{"formula": "CdInGaSe2Te2", "sg": "C2", "xc": "optB88-vdW", "formation enthalpy [eV atom⁻¹]": -0.46}
{"formula": "RbTlCuAuI4", "sg": "C2", "case": "+1% uniaxial strain along [100], other dimensions held", "xc": "r2SCAN", "remark": "without LO-TO splitting", "highest phonon wavenumber at q = 0 (without LO–TO splitting) [cm-1]": 243}
{"formula": "intermetallic NbRh", "sg": "P2/m", "xc": "PBEsol", "remark": "without LO-TO splitting", "highest phonon wavenumber at q = 0 (without LO–TO splitting) [cm-1]": 214}
{"formula": "vanadium thallium fluoride VTl2F4", "sg": "I4/mmm", "case": "+0.8% biaxial strain in the (001) plane", "xc": "r2SCAN", "cell length a [Å]": 4.166, "length of lattice vector c [Å]": 13.89, "crystal density [g cm⁻³]": 7.380, "avg. NN distance rNN [Å]": 2.277, "min. V–1NN distance [Å]": 2.061, "longest V–neighbour distance in the first coordination sphere [Å]": 2.083}